Calculated properties

DFT-r2SCAN gives cubic Sc₃ZrC₃O (Pm-3m) an incompressibility of 190 GPa.
r2SCAN+rVV10 gives Zr6Al5C9 (P63/mmc) an incompressibility of 205 GPa.
r2SCAN+rVV10 predicts that monoclinic Ca₂(O₂)Cl₂ (C2/m) has an incompressibility of 29 GPa.
r2SCAN+rVV10 gives Ba3MgTe2S3 (P63/m) an incompressibility of 31 GPa.
r2SCAN+rVV10 predicts that (OF2)(SF6) (P-1) has an incompressibility of 10 GPa.
r2SCAN+rVV10 gives orthorhombic AgSbSe (Pnma) an incompressibility of 47 GPa.
r2SCAN+U gives orthorhombic LaGdCuO₄ (Pbcm) an incompressibility of 139 GPa.
DFT-r2SCAN predicts that monoclinic Ca₂AgI₅ (C2/m) has an incompressibility of 11 GPa.
r2SCAN+rVV10 predicts that tetragonal CsLiZn₂Te₃ (P4₂/mmc) has an incompressibility of 32 GPa.
r2SCAN+rVV10 predicts that MgInAlS4 (Imma) has an incompressibility of 85 GPa.
DFT-PBEsol predicts that hexagonal TaWN₂ (P-6m2) has an incompressibility of 384 GPa.
DFT-r2SCAN gives orthorhombic CrRu (Pmma) an incompressibility of 206 GPa.
DFT-r2SCAN predicts that rhombohedral Ca₃Cd(O₂)₄ (R-3) has an incompressibility of 106 GPa.
DFT-r2SCAN gives Fe3Zn (Fm-3m) an incompressibility of 162 GPa.
DFT-r2SCAN predicts that orthorhombic Ti₃InN (Cmcm) has an incompressibility of 141 GPa.
DFT-r2SCAN predicts that monoclinic Ag₂In₄Se₇ (C2) has an incompressibility of 35 GPa.